Crystal, Space group, System, Method, Remark, Surface energy γ [J/m²]
half-Heusler BiLaPt (110), -, -, GGA-PBE, -, 0.81
HfSi2, Fddd, (100) surface, r²SCAN, -, 1.70
orthorhombic antiperovskite Ba3OSi (121), -, -, r2SCAN+rVV10, perhaps lowered by a distortion, 0.60
Li8HgCd3Cl16, Pm, (001) surface, r2SCAN+rVV10, -, 0.10
AsRhTi (101), "Pnma, No. 62", -, r²SCAN, -, 1.77
AgLa3Mg3Ni2 (11-20), "P-62m, No. 189", spin polarization neglected, r²SCAN, -, 0.87
PPtSr (10-12), "P-6m2, No. 187", -, r²SCAN, -, 1.11
β-BMo (150), -, -, r2SCAN+rVV10, -, 3.39
Ba8Pt3P3, R3, (10-11) surface, r²SCAN, -, 0.56